Simulation summary

crystal  symmetry  case  method  remark  total spin magnetic moment of the cell [μ_B]  largest single-site spin moment (m_max) [μ_B]
matlockite-type SrFCl  P4/nmm  Se substituting for Cl, 1 in 8  DFT-r2SCAN  -  0.998  0.505
La2TiBiO6  R3  Zr substitutional on Ti (Zr_Ti), substitution level 1/4  DFT-r2SCAN  -  4  0.111
rock-salt BaS  -  N substitutional on S (N_S), N doping level: 6.25%  DFT-PBEsol  -  1  0.960
NaCrO2  C2/m  neutral vacancy on the Na sublattice (V_Na), 32-site supercell  DFT-PBEsol  doubtful  0.048  2.211